formula, theory, result
O/Ti(1 ML)/Zr(0001), PET-MAD (a learned potential), E_ads(O) at 1/4 ML -7.39 eV; adsorption energy of oxygen on increasing the coverage from 1/4 to 1/2 ML -7.17 eV; differential adsorption energy of oxygen on going from 1/2 to 1 monolayer -6.34 eV; surface-normal vibrational wavenumber of O at 1/4 ML 464 cm⁻¹
"sample 21 of the a-Ti0.50(Si,Ge)0.50/Si0.5Ge0.5 contact stack with Sb-for-Si substitution at film site 5 (next to 7 Ti and 1 Ge)", "PET-MAD (a learned potential, unrelaxed)", segregation energy ΔE_seg vs. bulk -1.06 eV
"Si diffusion via the O–Si⁴⁺–O path at the -0.1%-strained SiO2/Si(110) interface (model A, hop around site 8, ∠Si–O–Si = 129° and 153°)", PET-MAD (a learned potential), reaction energy ΔE for the diffusion step -0.309 eV; migration energy 0.581 eV
"As-doped a-Ti0.50Si0.50/Si contact (sample 11, dopant on Si site 7 in the film, coordination 5 Ti + 3 Si)", "r2SCAN (our DFT code, on VASP's structure)", segregation energy ΔE_seg vs. bulk -0.452 eV; ΔΦBn 0.00322 eV
a Σ9(114) grain boundary in Cu, PET-MAD (a learned potential), excess volume 0.160 Å
"Ru (10-13) GB (model 2) with two vacancies (one at the open lattice site, one at the tight lattice site)", "PET-MAD (a learned potential, grain ang: 16, relaxed ang: 11)", E_seg per defect -0.32 eV; interfacial energy of the grain boundary 3.70 J m⁻²; excess volume 0.995 Å
"magnesium diffusion step along an O-Si⁴⁺-O unit in an amorphous SiO2 matrix (structure E, around site 50, Si-O-Si bridges of 125° and 131°)", PET-MAD (a learned potential), formation energy with respect to the atom in crystalline silicon -1.09 eV; migration energy 1.56 eV
"a Σ3(111) grain boundary in Ir with O in hole 1, in a 2-fold cell", "r2SCAN (our DFT code, on a learned potential's structure)", specific resistance AR 0.8573 fΩ m²